Computed values

| Compound | Space group | Case | Method | Formation energy E_f [eV] |
|---|---|---|---|---|
| Tl₂Ga₂SeTe₃ | Fmm2 | neutral tellurium vacancy (site 2 of 2), pure-element reservoirs, 32-atom supercell | PET-MAD-S 1.6 (machine-learned potential) | 2.3 |
| LaAuGe | P6₃mc | neutral interstitial nitrogen atom, pure-element reservoirs, 24-atom supercell | SevenNet-0 (machine-learned potential) | -0.5 |
| ordered Sn₀.₅Ge₀.₅ | P6₃mc | neutral antisite tin on the germanium sublattice, in the germanium-rich limit, using a cell of 36 atoms | DFT-PBEsol | 0.0 |
| GeSi₄C₄Sn | P3m1 | neutral carbon vacancy (site 3 of 4), pure-element reservoirs, 30-atom supercell | DFT (r2SCAN) | 2.8 |